Simulation summary

1. InGaZnO4 in the amorphous phase, O atom (neighbours Ga at 1.93 Å (which has 5 O), In at 2.05 Å (5 O), In at 2.10 Å (6 O), Zn at 2.34 Å (5 O)), undefected host, quenched structure no. 1, broadening width 1 eV, energies corrected to reproduce the experimental peak in ZnO: r2SCAN with half a core hole (remark: such values missed their lab check; a learned potential made the glass) O K-edge absorption threshold (taken at a cross-section of 0.25 Mb) 531.99 eV, centroid energy of the O K-edge absorption spectrum between 528 and 548 eV 539.12 eV, O K-edge XANES peak energy (peak 1 of 2) 533.8 eV, O K-edge XAS peak position (peak 2 of 2) 540.4 eV
2. amorphous In-Ga-Zn-O (In:Ga:Zn = 1:1:4), O atom (neighbours Zn at 1.97 Å (which has 4 O), Zn at 1.99 Å (4 O), Zn at 2.01 Å (4 O), Zn at 2.03 Å (4 O)), undefected host, quenched structure no. 3, broadening width 1 eV, energies corrected to reproduce the experimental peak in ZnO: LAK with a full core hole on r2SCAN geometries (remark: such values missed their lab check; a learned potential made the glass) O K-edge absorption threshold (taken at a cross-section of 0.25 Mb) 531.91 eV, centroid energy of the O K-edge absorption spectrum between 528 and 548 eV 538.51 eV, O K-edge XANES peak energy (peak 1 of 2) 537.1 eV, O K-edge XAS peak position (peak 2 of 2) 545.5 eV
3. amorphous ternary oxide containing indium and gallium in a mole ratio of 1 to 1, O atom (neighbours Ga at 1.89 Å (which has 4 O), Ga at 2.09 Å (5 O), In at 2.16 Å (6 O), In at 2.21 Å (5 O)), undefected host, quenched structure no. 3, broadening width 1 eV, energies corrected to reproduce the experimental peak in ZnO: r2SCAN with half a core hole (remark: such values missed their lab check; a learned potential made the glass) O K-edge absorption threshold (taken at a cross-section of 0.25 Mb) 532.15 eV, centroid energy of the O K-edge absorption spectrum between 528 and 548 eV 539.10 eV, O K-edge XANES peak energy (peak 1 of 4) 534.2 eV, O K-edge XAS peak position (peak 2 of 4) 537.3 eV, O K-edge XANES peak position (peak 3 of 4) 539.9 eV, O K-edge XANES peak energy (peak 4 of 4) 544.9 eV
4. amorphous In-Ga-Zn-O (In:Ga:Zn = 4:2:3), O atom (neighbours Zn at 1.98 Å (which has 4 O), Zn at 2.03 Å (4 O), In at 2.15 Å (5 O), In at 2.28 Å (4 O); 2.82 Å from the defect) at an O vacancy (charge 0; the missing O was bonded to 2 In and 2 Zn; nearest metals In at 2.1 Å, Zn at 2.1 Å, Zn at 2.6 Å, In at 3.2 Å and In at 3.5 Å), spectral broadening 1 eV, measured ZnO peak used as the energy calibration standard: r2SCAN with a full core hole (remark: such values missed their lab check; a learned potential made the glass; it may ionize in a larger cell; includes a lasting rearrangement of the glass) O K-edge absorption threshold (taken at a cross-section of 0.25 Mb) 530.99 eV, centroid energy of the O K-edge absorption spectrum between 528 and 548 eV 538.20 eV, O K-edge XANES peak energy (peak 1 of 3) 533.7 eV, O K-edge XAS peak position (peak 2 of 3) 535.2 eV, O K-edge XANES peak position (peak 3 of 3) 538.3 eV
5. amorphous ternary oxide containing indium and zinc in a mole ratio of 1 to 3, O atom (neighbours Zn at 1.94 Å (which has 4 O), Zn at 2.01 Å (4 O), Zn at 2.03 Å (4 O), In at 2.06 Å (5 O)), defect-free melt-quenched model 3, after rearrangement to a lower-energy configuration, 1 eV broadening, energies calibrated against the measured peak of ZnO: r2SCAN with half a core hole (remark: such values missed their lab check; a learned potential made the glass) O K-edge absorption threshold (taken at a cross-section of 0.25 Mb) 531.47 eV, centroid energy of the O K-edge absorption spectrum between 528 and 548 eV 539.04 eV, O K-edge XANES peak energy (peak 1 of 4) 534.8 eV, O K-edge XAS peak position (peak 2 of 4) 536.8 eV, O K-edge XANES peak position (peak 3 of 4) 538.9 eV, O K-edge XANES peak energy (peak 4 of 4) 542.8 eV
6. In2O3 in the amorphous phase, O atom (of a hydroxyl; neighbours In at 2.23 Å (which has 6 O), In at 2.28 Å (6 O), In at 2.29 Å (6 O); H at 0.986 Å; 0.99 Å from the defect) at interstitial H (charge +1; as a hydroxyl; nearest metals In at 2.9 Å, In at 2.9 Å, In at 2.9 Å, In at 3.1 Å and In at 3.1 Å), spectral broadening 1 eV, measured ZnO peak used as the energy calibration standard: LAK with a full core hole on r2SCAN geometries (remark: such values missed their lab check; a learned potential made the glass) O K-edge absorption threshold (taken at a cross-section of 0.25 Mb) 533.52 eV, centroid energy of the O K-edge absorption spectrum between 528 and 548 eV 539.04 eV, O K-edge absorption peak energy (single peak) 538.1 eV
7. amorphous ternary oxide containing indium and gallium in a mole ratio of 3 to 1, O atom (neighbours Ga at 1.86 Å (which has 4 O), In at 2.09 Å (6 O), In at 2.15 Å (6 O); 3.41 Å from the defect) at an O vacancy (charge +2; the missing O was bonded to 3 In and 1 Ga; nearest metals In at 2.4 Å, In at 2.4 Å, In at 2.7 Å, Ga at 3.0 Å and Ga at 3.5 Å), spectral broadening 1 eV, measured ZnO peak used as the energy calibration standard: r2SCAN with half a core hole (remark: such values missed their lab check; a learned potential made the glass; includes a lasting rearrangement of the glass) O K-edge absorption threshold (taken at a cross-section of 0.25 Mb) 531.74 eV, centroid energy of the O K-edge absorption spectrum between 528 and 548 eV 538.59 eV, O K-edge XANES peak energy (peak 1 of 2) 534.1 eV, O K-edge XAS peak position (peak 2 of 2) 538.3 eV
8. amorphous In-Ga-Zn-O (In:Ga:Zn = 2:1:1), O atom (neighbours In at 2.15 Å (which has 6 O), In at 2.19 Å (6 O), In at 2.25 Å (6 O), In at 2.27 Å (6 O)), undefected host, quenched structure no. 3, broadening width 1 eV, energies corrected to reproduce the experimental peak in ZnO: r2SCAN with a full core hole (remark: such values missed their lab check; a learned potential made the glass) O K-edge absorption threshold (taken at a cross-section of 0.25 Mb) 531.43 eV, centroid energy of the O K-edge absorption spectrum between 528 and 548 eV 538.24 eV, O K-edge XANES peak energy (peak 1 of 3) 533.4 eV, O K-edge XAS peak position (peak 2 of 3) 538.7 eV, O K-edge XANES peak position (peak 3 of 3) 546.9 eV
9. amorphous In-Ga-Zn-O (In:Ga:Zn = 3:1:2), O atom (neighbours In at 2.08 Å (which has 6 O), In at 2.14 Å (5 O), In at 2.15 Å (5 O), In at 2.63 Å (5 O); 2.65 Å from the defect) at an O vacancy (charge 0; the missing O was bonded to 3 In; nearest metals In at 1.8 Å, In at 1.8 Å, In at 2.1 Å, Ga at 3.6 Å and Zn at 3.7 Å), spectral broadening 1 eV, measured ZnO peak used as the energy calibration standard: r2SCAN with half a core hole (remark: such values missed their lab check; a learned potential made the glass) O K-edge absorption threshold (taken at a cross-section of 0.25 Mb) 530.84 eV, centroid energy of the O K-edge absorption spectrum between 528 and 548 eV 538.17 eV, O K-edge XANES peak energy (peak 1 of 3) 533.1 eV, O K-edge XAS peak position (peak 2 of 3) 537.3 eV, O K-edge XANES peak position (peak 3 of 3) 547.4 eV
10. amorphous In-Ga-Zn-O (In:Ga:Zn = 5:1:6), O atom (neighbours Zn at 2.01 Å (which has 4 O), Zn at 2.04 Å (4 O), In at 2.09 Å (5 O), In at 2.12 Å (6 O)), undefected host, quenched structure no. 4, broadening width 1 eV, energies corrected to reproduce the experimental peak in ZnO: r2SCAN with half a core hole (remark: such values missed their lab check; a learned potential made the glass) O K-edge absorption threshold (taken at a cross-section of 0.25 Mb) 531.61 eV, centroid energy of the O K-edge absorption spectrum between 528 and 548 eV 539.00 eV, O K-edge XANES peak energy (peak 1 of 4) 534.0 eV, O K-edge XAS peak position (peak 2 of 4) 536.1 eV, O K-edge XANES peak position (peak 3 of 4) 539.6 eV, O K-edge XANES peak energy (peak 4 of 4) 545.4 eV
11. amorphous In-Ga-Zn-O (In:Ga:Zn = 4:1:1), O atom (neighbours Ga at 1.81 Å (which has 4 O), Ga at 1.87 Å (4 O), Zn at 1.95 Å (4 O)), undefected host, quenched structure no. 2, broadening width 1 eV, energies corrected to reproduce the experimental peak in ZnO: LAK with a full core hole on r2SCAN geometries (remark: such values missed their lab check; a learned potential made the glass) O K-edge absorption threshold (taken at a cross-section of 0.25 Mb) 532.65 eV, centroid energy of the O K-edge absorption spectrum between 528 and 548 eV 538.65 eV, O K-edge absorption peak energy (single peak) 536.4 eV
12. amorphous In-Ga-Zn-O (In:Ga:Zn = 1:3:2), O atom (neighbours Ga at 1.87 Å (which has 4 O), Zn at 2.00 Å (5 O), In at 2.12 Å (5 O)), undefected host, quenched structure no. 1, broadening width 1 eV, energies corrected to reproduce the experimental peak in ZnO: r2SCAN with a full core hole (remark: such values missed their lab check; a learned potential made the glass) O K-edge absorption threshold (taken at a cross-section of 0.25 Mb) 531.59 eV, centroid energy of the O K-edge absorption spectrum between 528 and 548 eV 538.74 eV, O K-edge XANES peak energy (peak 1 of 3) 533.3 eV, O K-edge XAS peak position (peak 2 of 3) 538.0 eV, O K-edge XANES peak position (peak 3 of 3) 540.3 eV